Calculations on rhombohedral In2Li3 (space group R-3m) (r2SCAN-relaxed structure) with HSE06 + Boltzmann transport with a constant mean free path (remark: not checked against measurements) yield a transverse ordinary magnetoresistance Δρ/ρ_0 (three-axis mean, B × mean free path = 100 T·nm) of 0.82 %, a transverse ordinary magnetoresistance Δρ/ρ_0 (three-axis mean, B × mean free path = 1000 T·nm) of 21 %, a longitudinal orbital magnetoresistance Δρ/ρ at Bℓ = 100 T nm, averaged over three axes of 0.38 % and a longitudinal orbital magnetoresistance Δρ/ρ at Bℓ = 1000 T nm, averaged over three axes of 16 %.
Calculations on barium at a substitutional site (BaSi) in diamond cubic Si (dopant-favourable growth limit, (Δμ_Ba, Δμ_Si) = (-1.35, 0) eV with respect to the elements) with r²SCAN with HSE06 band edges (remark: not converged with the cell's size; not checked against measurements) yield a formation energy at the VBM for charge state +1 of 4.35 eV, a formation energy at the VBM for charge state 0 of 4.89 eV, a formation energy at the VBM for charge state -1 of 5.73 eV, a formation energy at the VBM for charge state -2 of 6.94 eV and a defect formation enthalpy with the Fermi energy at midgap of 4.89 eV.
With RPBE//r²SCAN+rVV10, we obtain for an inhibitor layer of (3-aminopropyl)triethoxysilane (bound by APTES → SiC9H22NO3* + ½ H2) on Ru (0001), bare (1.57 nm² periodic slab model) (remark: r2SCAN+rVV10 missed its lab check on layers' densities and losses) a differential adsorption reaction energy per molecule, 0 → 0.6 molecules/nm² (negative = exothermic) of 0.49 eV, a differential adsorption reaction energy per molecule, 0.6 → 1.3 molecules/nm² (negative = exothermic) of 1.65 eV and a differential adsorption reaction energy per molecule, 1.3 → 1.9 molecules/nm² (negative = exothermic) of 2.52 eV.
Calculations on a vacancy–adatom pair (V_W with an adjacent H adatom) in isolated single-layer 2H-WSe2 with DFT-HSE06 (remark: not checked against measurements) yield a formation energy when neutral (from H2 gas and bcc W) of 5.77 eV.